Calculated properties

the free ion's multiplets gives UNbN2 in R-3m a free f ion's effective moment at 300 K of 3.7 μB.